First-principles data

## defect chalcopyrite cadmium indium telluride, +0.8% [001] uniaxial strain
GGA-PBEsol results
remark: doubtful
mean clamped-ion dielectric constant: 10.43
n<sub>∞</sub> (orientational average): 3.230

## InN<sub>4</sub>Sc<sub>2</sub>Y (I-4m2), biaxially strained by +2% in the (001) plane
GGA-PBE results
remark: doubtful
mean clamped-ion dielectric constant: 10.44
n<sub>∞</sub> (orientational average): 3.231

## BaSnF4 (P4/nmm), +3% uniaxial strain along [110]
r²SCAN results
mean clamped-ion dielectric constant: 3.006
n<sub>∞</sub> (orientational average): 1.734

## alpha-beryllia, +1.6% uniaxial deformation along [0001], cell otherwise fixed
GGA-PBE results
mean clamped-ion dielectric constant: 3.102
measured: unstrained BeO (P63mc): electronic permittivity = 3 (optical dielectric constant)

## hexagonal lanthana (P-3m1)
GGA-PBE results
mean clamped-ion dielectric constant: 4.792
measured: electronic permittivity = 4 (refractive index squared)

## w-BN (P63mc), +2% uniaxial strain along [0001], other dimensions held
GGA-PBE results
mean clamped-ion dielectric constant: 4.579
measured: unstrained BN (cubic, F-43m): electronic permittivity = 4.5 (300 K)

## InN<sub>2</sub>Y (P4/nmm), biaxially strained by +1.5% in the (001) plane
r²SCAN results
remark: doubtful
mean clamped-ion dielectric constant: 8.498

## anatase-type zirconium dioxide (I4<sub>1</sub>/amd), -0.75% [001] uniaxial strain
GGA-PBE results
mean clamped-ion dielectric constant: 4.420
n<sub>∞</sub> (orientational average): 2.102
signed birefringence (n<sub>ε</sub> − n<sub>ω</sub>): -0.048
measured: unstrained ZrO2 (baddeleyite, P21/c): size of the birefringence = 0.07 (greatest minus least index); unstrained ZrO2 (phase not stated): refractive index = 2.19 (average index); unstrained ZrO2 (tetragonal, P42/nmc): electronic permittivity = 4.9 (orientation average)

## lanthanum copper oxytelluride (LaCuOTe) (P4/nmm)
GGA-PBEsol results
remark: doubtful
mean clamped-ion dielectric constant: 9.550
n<sub>∞</sub> (orientational average): 3.090

## BrFNa<sub>2</sub> (R-3m)
r²SCAN results
mean clamped-ion dielectric constant: 2.413

## Al<sub>3</sub>In<sub>2</sub>P<sub>5</sub> (Imm2), biaxially strained by -2% in the (100) plane
GGA-PBEsol results
remark: doubtful
mean clamped-ion dielectric constant: 9.219

## CaLiP (P-62m)
GGA-PBEsol results
remark: doubtful
mean clamped-ion dielectric constant: 8.492
n<sub>∞</sub> (orientational average): 2.914

## AlIn<sub>3</sub>P<sub>4</sub> (P-43m), +2% [110] uniaxial strain
GGA-PBEsol results
remark: doubtful
mean clamped-ion dielectric constant: 10.41
n<sub>∞</sub> (orientational average): 3.227

## silicon dioxide (SiO<sub>2</sub>) (Fddd), biaxially strained by +1% in the (001) plane
GGA-PBEsol results
mean clamped-ion dielectric constant: 2.368
n<sub>∞</sub> (orientational average): 1.539
softest optical mode frequency at q = 0 (negative if unstable): -26.60 cm-1
measured: unstrained SiO2 (quartz, P3121): refractive index = 1.54 (rounded); unstrained SiO2 (α-quartz, P3121): electronic permittivity = 2.4

## 3C-silicon carbide
PBE+D3 results
mean clamped-ion dielectric constant: 6.944
n<sub>∞</sub> (orientational average): 2.635
signed birefringence (n<sub>ε</sub> − n<sub>ω</sub>): 0.000
measured: electronic permittivity = 6.38 (3C, infrared transmission), refractive index = 2.65 (cubic, at 589 nm); SiC (phase not stated): size of the birefringence = 0.043 (visible)

## geikielite (MgTiO3) (R-3)
GGA-PBE results
mean clamped-ion dielectric constant: 4.715
n<sub>∞</sub> (orientational average): 2.171
signed birefringence (n<sub>ε</sub> − n<sub>ω</sub>): -0.294
measured: refractive index = 2.19 (geikielite (hexagonal), mean index)